DFT-HSE06 predicts that TaMo3 in Immm has a formation energy of -0.1 eV/atom.
LAK gives Cd3Se2Te in P2/m (remark: doubtful: it includes the strain energy of another functional's geometry) a formation energy of -0.5 eV/atom.
PET-OMAD-S (machine-learned potential) gives Ga6AlAsSb6 in Imm2 a formation energy of -0.1 eV/atom.
DFT-PBEsol predicts that PdAu6Ga in I4/mmm has a formation energy of -0.1 eV/atom.
PET-OMat-S (machine-learned potential) gives Mo3VS2Se6 in P3m1 (remark: doubtful: it includes the strain energy of another functional's geometry) a formation energy of -0.5 eV/atom.
PET-OMat-S (machine-learned potential) gives Mn3IrN in Pm-3m (remark: not the ground state) a formation energy of -0.3 eV/atom.
RPA@r²SCAN predicts that InTe2 in C2/m (remark: doubtful: it includes the strain energy of another functional's geometry) has a formation energy of -0.2 eV/atom.
r²SCAN-L gives Au5Al3 in P4/mmm (remark: doubtful: it includes the strain energy of another functional's geometry) a formation energy of -0.2 eV/atom.
DFT-r2SCAN gives Nb3TiC2N2 in P3m1 a formation energy of -1.1 eV/atom.
DFT (LDA) gives CdSn3O4 in I4mm a formation energy of -1.5 eV/atom.
DFT-r2SCAN gives ordered GaSb0.25As0.75 in Cm a formation energy of -0.4 eV/atom.
TM gives Ac2SH4 in R-3m a formation energy of -1.1 eV/atom.
DFT (LDA) gives Mg2SnCdS4 in C2/m (remark: doubtful: it includes the strain energy of another functional's geometry) a formation energy of -1.0 eV/atom.
rev-vdW-DF2 gives LaNa3Te3 in R-3 (remark: doubtful: it includes the strain energy of another functional's geometry) a formation energy of -1.2 eV/atom.
DFT-HSE06 gives Li2TlCl5 in I4mm a formation energy of -1.3 eV/atom.
DFT-PBEsol gives CaLa3Pt2Si2 in P1 a formation energy of -0.9 eV/atom.
DFT-PBEsol predicts that Sr2Pt3LiAs4 in P-4m2 has a formation energy of -0.8 eV/atom.
DFT-PBEsol predicts that RbSrSb in P63/mmc has a formation energy of -0.7 eV/atom.
rev-vdW-DF2 gives Ni13CoIr2 in P4/mmm (remark: doubtful: it includes the strain energy of another functional's geometry) a formation energy of 0.1 eV/atom.
vdW-DF-cx gives Sc5HfCu4 in P4/mmm (remark: doubtful: it includes the strain energy of another functional's geometry) a formation energy of -0.2 eV/atom.
DFT-HSE06 gives Fe2TeSeS2 in Pm (remark: doubtful: it includes the strain energy of another functional's geometry) a formation energy of -0.1 eV/atom.
PET-MAD-S 1.6+D3(BJ) (machine-learned potential) predicts that BaAs2F8 in C2/m has a formation energy of -2.8 eV/atom.
DFT-PBEsol gives Ti5CN4 in R-3m a formation energy of -1.8 eV/atom.
DFT-PBEsol gives MnIr2Ge in Fm-3m a formation energy of -0.1 eV/atom.
DFT-PBEsol gives CuPO3 in P42/mnm a formation energy of -1.5 eV/atom.
vdW-DF2 gives Pb4PSbBr2 in P2/m a formation energy of -0.5 eV/atom.
r²SCAN+D3(BJ) predicts that HfBr2Cl in Amm2 has a formation energy of -1.8 eV/atom.
LAK predicts that Sc5PtAu4 in P4/mmm (remark: doubtful: it includes the strain energy of another functional's geometry) has a formation energy of -0.9 eV/atom.
PET-OMAD-S (machine-learned potential) gives NbTaAl in P63/mmc a formation energy of -0.1 eV/atom.
MACE-MPA-0 (machine-learned potential) gives Ca2RuNbO6 in C2/m a formation energy of -2.5 eV/atom.
MS-B86bl predicts that IrCo7 in Fm-3m (remark: doubtful: it includes the strain energy of another functional's geometry) has a formation energy of 0.0 eV/atom.
DFT-r2SCAN gives CsBS2 in Immm a formation energy of -1.0 eV/atom.